DFT results

Crystal; Space group; Theory; Result
LiNbCoAl; F-43m; HSE06+BSE; 50th-percentile optical transition energy 2.594 eV
VIr4Si5; P3m1; MACE-MPA-0 (machine-learned potential); lowest optical-branch frequency at the BZ center (negative for an imaginary mode) 48.15 1/cm